Calculated properties

Calculations on the etch step (*Si)2(*SiF)SiF + F(g) → (*Si)2SiF2 + *SiF• (F• breaking the Si-Si dimer bond; biaxially strained by +2%) on Si(100)-(2×1):F with one F on each dimer atom (1.23 nm² slab cell) with r2SCAN+rVV10 yield a new Si–F bond length in the product of 1.61 angstrom.